Computed values

| Compound | Space group | Case | Method | Remark | Result |
|---|---|---|---|---|---|
| RuAl | Pm-3m, #221 | O at a vacancy trap on the Ru sublattice, O coordinated by 2 Al and 3 Ru, vacancy formation energy included, O referenced to O2 gas and removed Ru to elemental Ru | r2SCAN+rVV10 on rescaled r2SCAN geometries | not checked against measurements | solution energy (without zero-point energy) -0.16 eV; solution energy (with zero-point energy from r2SCAN) -0.12 eV |
| IrSi | Pnma | interstitial O, most stable site, O taken from H2O with release of H2 | PBEsol on rescaled r2SCAN geometries | not checked against measurements | solution energy (without zero-point energy) 2.74 eV; solution energy (with zero-point energy from r2SCAN) 2.55 eV |
| Pb_i in amorphous Al2O3 | - | defect charge +2, E_F at mid-gap, mean over cells (lowest-energy site in each) | DFT (r2SCAN) | not checked against measurements; a learned potential made the glass; the glass settled further in some cells | solution energy (against bulk Pb) 1.90 eV; solution energy (against a free Pb atom) -0.91 eV |
| organosilicate glass (SiCOH) with CH2 as a quarter of its bridges (modelled as Si32C16O48H32) | - | one Ne atom, at one cell's lowest site, centred 2.33 Å from the nearest atom of the undisturbed glass, closest contact Ne to H 2.45 Å | PBE0-D3(BJ) on r2SCAN+rVV10 geometries | not checked against measurements; the glass is a bond-switching model | solution energy (from the free gas, negative if bound) -0.04 eV |
| MoN | Pnma, #62 | Ni at the Mo position (Ni_Mo), chemical potentials bounded by the elemental phases or spontaneous vacancy formation, competing compounds not considered | RPBE on r2SCAN geometries | not checked against measurements; the perfect host can distort, which makes this less sure | solution energy (Mo-rich, Ni from bulk Ni) 1.71 eV; solution energy (N-rich, Ni from bulk Ni) 1.27 eV |
| borosilicate glass with four B to 15 Si (modelled as Si30B8O72) | - | one H2 molecule, at one cell's lowest site, centred 2.98 Å from the nearest atom of the undisturbed glass, closest contact H to O 2.68 Å | rev-vdW-DF2 on r2SCAN+rVV10 geometries | not checked against measurements; the glass is a bond-switching model | solution energy (from the free gas, negative if bound) -0.14 eV |
| ordinary-density a-SiO2 from a bond-switching model, with one extra Ca atom | - | defect charge +1, E_F at mid-gap, mean over cells (lowest-energy site in each) | r2SCAN+rVV10 on r2SCAN geometries | not checked against measurements; the glass is a bond-switching model | solution energy (against bulk Ca) -1.12 eV; solution energy (against a free Ca atom) -3.36 eV |
| Ru | P63/mmc, #194 | Al at a substitutional site (Al_Ru) | optB86b-vdW on r2SCAN geometries | not checked against measurements | solution energy (against bulk Al) -0.64 eV |
| VN | P-6m2, #187 | interstitial Al atom (Al_i) | optB86b-vdW on r2SCAN geometries | not checked against measurements; a structure wasn't relaxed in its final electronic state | solution energy (against bulk Al) 8.33 eV |
| extra zinc atom in phosphosilicate glass with a 1:8 P-to-Si ratio | - | defect charge +2, E_F at mid-gap, mean over cells (lowest-energy site in each) | DD-PBE0 on r2SCAN geometries | not checked against measurements; the glass is a bond-switching model | solution energy (against a free Zn atom) -0.56 eV |
| interstitial Ga in a-C:H (36 at.% H) | - | defect charge +1, E_F at mid-gap, mean over cells (lowest-energy site in each) | DFT (r2SCAN) | not checked against measurements; the glass is a bond-switching model; the glass settled further in some cells | solution energy (against bulk Ga) 2.73 eV; solution energy (against a free Ga atom) -0.11 eV |
| one extra Ca atom in 7% F fluorosilicate glass (SiOF) | - | in the 0 charge state, mean over the most stable site of each cell | HSE06 on r2SCAN geometries | not checked against measurements; the glass is a bond-switching model | solution energy (against a free Ca atom) -1.99 eV |
| an extra La atom in amorphous ZrO2 | - | charge +3, Fermi level at mid-gap, mean over cells' lowest sites | DFT (r2SCAN) | not checked against measurements; a learned potential made the glass | solution energy (against bulk La) -6.04 eV; solution energy (against a free La atom) -9.97 eV |
| one extra Co atom in 7% F fluorosilicate glass (SiOF) | - | in the 0 charge state, mean over the most stable site of each cell | HSE06 on r2SCAN geometries | not checked against measurements; the glass is a bond-switching model | solution energy (against a free Co atom) -0.27 eV |
| Ti5Si3 | P63/mcm, #193 | Au at the Si position (Au_Si) | PBEsol on r2SCAN geometries | not checked against measurements | solution energy (against bulk Au and bulk Si) 1.66 eV |
| densified vitreous SiO2 | - | one CO2 molecule, most stable site in a single supercell, center 2.48 Å from the nearest unperturbed host atom, shortest guest–host distance d(C–O) = 2.58 Å | r2SCAN on r2SCAN+rVV10 geometries | not checked against measurements; the glass is a bond-switching model | solution energy (from the free gas, negative if bound) 0.28 eV |
| hydrogenated amorphous silicon-carbon alloy (a-SiC:H) with 42 at.% H (model composition Si40C44H60) | - | one NO molecule, most stable site in a single supercell, center 2.46 Å from the nearest unperturbed host atom, shortest guest–host distance d(O–H) = 2.46 Å | r2SCAN+rVV10 | not checked against measurements; the glass is a bond-switching model; the search can miss sites where the gas takes an electron or reacts | solution energy (from the free gas, negative if bound) -0.31 eV; zero-point correction to the solution energy 0.03 eV |
| a-SiN:H with 20 at.% H (Si44N62H26 model) | - | one Kr atom, most stable site in a single supercell, center 2.19 Å from the nearest unperturbed host atom, shortest guest–host distance d(Kr–H) = 2.49 Å | PBE0-D3(BJ) on r2SCAN+rVV10 geometries | not checked against measurements; the glass is a bond-switching model | solution energy (from the free gas, negative if bound) 0.37 eV |
| Ru_i in amorphous La2O3 | - | defect charge +1, E_F at mid-gap, mean over cells (lowest-energy site in each) | r2SCAN+rVV10 on r2SCAN geometries | not checked against measurements; a learned potential made the glass; the glass settled further in some cells | solution energy (against bulk Ru) 1.39 eV; solution energy (against a free Ru atom) -5.28 eV |
| amorphous SiO2 with one OH group to six Si (modelled as Si36O75H6) | - | one Kr atom, at one cell's lowest site, centred 3 Å from the nearest atom of the undisturbed glass, closest contact Kr to O 3.15 Å | r2SCAN+rVV10 | not checked against measurements; the glass is a bond-switching model | solution energy (from the free gas, negative if bound) -0.24 eV; zero-point correction to the solution energy 0.01 eV |
| an extra Cu atom in amorphous SiOCN with 11% H | - | charge -1, Fermi level at mid-gap, mean over cells' lowest sites | PBEsol on r2SCAN geometries | not checked against measurements; the glass is a bond-switching model | solution energy (against bulk Cu) 2.37 eV; solution energy (against a free Cu atom) -1.71 eV |
| NbC | Fm-3m, #225 | W at the Nb position (W_Nb) | RPBE on r2SCAN geometries | not checked against measurements; the ideal crystal is unstable in this method | solution energy (against bulk W and bulk Nb) 1.57 eV |
| Rh | Fm-3m, #225 | interstitial F atom (F_i), lowest-energy site, F coordinated by 4 Rh, relative to gas-phase F2 | r2SCAN+rVV10 on rescaled r2SCAN geometries | not checked against measurements | solution energy (without zero-point energy) 2.42 eV; solution energy (with zero-point energy from r2SCAN) 2.48 eV |
| an extra K atom in amorphous Ta36Si14N50 | - | relaxed from the largest voids, mean over sites | DFT (r2SCAN) | not checked against measurements; a learned potential made the glass; the glass settled further at some sites | solution energy (against bulk K) 1.22 eV |